DFT results

crystal & system & method & remark & ¹⁷O quadrupolar coupling constant C_Q [MHz] \\
\hline
amorphous indium zinc oxide with an atomic In:Zn ratio of 1:2 & O atom (bonded to 2 In and 2 Zn; 3.73 Å from the defect) at an O vacancy (charge 0; the missing O was bonded to 2 In and 2 Zn; nearest metals In at 2.0 Å, Zn at 2.0 Å, Zn at 2.1 Å, In at 2.4 Å and Zn at 3.4 Å) & LAK on r2SCAN geometries & such values missed their lab check; a learned potential made the glass; it may ionize in a larger cell & -3.42 \\